bare W(110), reaction Hf(NEtMe)4 → C12H31HfN4* + H* (by C-H scission; Hf(NEtMe)4 = tetrakis(ethylmethylamido)hafnium) at a full inhibitor layer of aniline (bound by aniline → C6H6N* + ½ H2; 2.7 per nm²), less one molecule per cell,, 1.48 nm² cell by optB88-vdW//r2SCAN+rVV10 (remark: not checked against measurements; an unconfirmed saddle) → saddle-point energy relative to the isolated reactants -0.74 eV, activation energy from the adsorbed state 0.66 eV, inhibitor-induced shift in transition-state energy (inhibited minus uninhibited surface, each at its best site) 1.98 eV
bare Ru(0001), reaction [C9H15N2]* + Hf(NMe2)4 → NMe2* + [C9H15N2]Hf(NMe2)3* (Hf(NMe2)4 = tetrakis(dimethylamido)hafnium) at a full inhibitor layer of 1,3-diisopropylimidazol-2-ylidene (bound by IiPr → C9H15N2* + ½ H2; 1.9 per nm²), 1.57 nm² cell by optB88-vdW//r2SCAN+rVV10 (remark: not checked against measurements; from a constrained structure, not a true saddle) → saddle-point energy relative to the isolated reactants 3.46 eV, activation energy from the adsorbed state 4.41 eV
amorphous HfO2 with 6.7 OH/nm², reaction O-[C6H12BO2]* + Hf(NMe2)4 → O-Hf(NMe2)3* + [C6H12BO2]NMe2 (Hf(NMe2)4 = tetrakis(dimethylamido)hafnium) at a full inhibitor layer of pinacolborane (bound by HBpin + H* → BC6H12O2* + H2; 3.3 per nm²), less one molecule per cell,, 1.19 nm² supercell by r2SCAN+rVV10 (remark: not checked against measurements; from a constrained structure, not a true saddle; one patch of a glass that a learned potential made; the true top may be higher) → saddle-point energy relative to the isolated reactants 0.36 eV, activation energy from the adsorbed state 1.28 eV
native oxide of Co metal (wurtzite CoO(0001) model, 5.7 bridging OH groups per nm²), reaction O-H* + Ru(EtCp)2 → O-Ru(EtCp)* + EtCpH (Ru(EtCp)2 = bis(ethylcyclopentadienyl)ruthenium) at a full inhibitor layer of 3-hexyne (bound by hexyne + H* → C6H11*; 2.8 per nm²), less one molecule per cell,, 1.40 nm² supercell by rev-vdW-DF2//r2SCAN+rVV10 (remark: not checked against measurements; this method nearly closes the oxide's gap) → saddle-point energy relative to the isolated reactants 1.99 eV, activation energy from the adsorbed state 2.80 eV, inhibitor-induced shift in transition-state energy (inhibited minus uninhibited surface, each at its best site) 0.95 eV, adsorbed-product state energy with respect to the isolated reactants 1.12 eV, reaction energy between isolated reactants and isolated products 1.31 eV
methylated amorphous SiO2 (a model of SiOCH), with 2.8 Si-CH3 and 1.4 OH per nm², reaction O-[C3H9Si]* + Mn(iPr-amd)2 → O-Mn(iPr-amd)* + [C3H9Si]iPr-amd (Mn(iPr-amd)2 = bis(N,N'-diisopropylacetamidinato)manganese) at a full inhibitor layer of (dimethylamino)trimethylsilane (bound by SiMe3(NMe2) + H* → SiC3H9* + C2H7N; 0.7 per nm²), 1.45 nm² cell by optB88-vdW//r2SCAN+rVV10 (remark: not checked against measurements; one patch of a glass that a learned potential made; the slab may have a lower form) → saddle-point energy relative to the isolated reactants 0.80 eV, activation energy from the adsorbed state 2.21 eV, adsorbed-product state energy with respect to the isolated reactants -0.57 eV, reaction energy between isolated reactants and isolated products 1.03 eV
bare Cu(111), reaction Ru(EtCp)2 → C14H17Ru* + H* (by C-H scission; Ru(EtCp)2 = bis(ethylcyclopentadienyl)ruthenium) at a full inhibitor layer of 1-hexene (bound by BuCHCH2 → C6H11* + ½ H2; 2.7 per nm²), 1.48 nm² cell by optB88-vdW//r2SCAN+rVV10 (remark: not checked against measurements; an unconfirmed saddle) → saddle-point energy relative to the isolated reactants 0.67 eV, activation energy from the adsorbed state 1.77 eV, inhibitor-induced shift in transition-state energy (inhibited minus uninhibited surface, each at its best site) 0.50 eV
bare TiN(100) surface, reaction Mo(CO)6 → Mo(CO)5* + CO* at a full inhibitor layer of butyltrihydroxysilane (bound by Si(nBu)(OH)3 → SiC4H11O3* + ½ H2; 5.6 per nm²), less one molecule per cell,, 1.78 nm² supercell by rev-vdW-DF2//r2SCAN+rVV10 (remark: not checked against measurements; a surface atom is drawn up, over an unknown barrier; from a constrained structure, not a true saddle; its electronic state is in doubt) → saddle-point energy relative to the isolated reactants 6.12 eV, activation energy from the adsorbed state 6.62 eV, inhibitor-induced shift in transition-state energy (inhibited minus uninhibited surface, each at its best site) 6.69 eV
amorphous Al2O3 with a surface F density of 7.2 nm⁻², reaction Ru(tmm)(CO)3 → Ru(tmm)(CO)2* + CO (Ru(tmm)(CO)3 = tricarbonyl(trimethylenemethane)ruthenium) at a full inhibitor layer of (dimethylamino)trimethylsilane (bound by SiMe3(NMe2) → SiMe3(NMe2)*; 0.9 per nm²), 1.11 nm² supercell by HSE06-D3(BJ)//r2SCAN+rVV10 (remark: not checked against measurements; one patch of a glass that a learned potential made; the slab has a lower form) → saddle-point energy relative to the isolated reactants 0.94 eV, activation energy from the adsorbed state 1.85 eV, inhibitor-induced shift in transition-state energy (inhibited minus uninhibited surface, each at its best site) 0.32 eV, adsorbed-product state energy with respect to the isolated reactants 0.76 eV, reaction energy between isolated reactants and isolated products 0.98 eV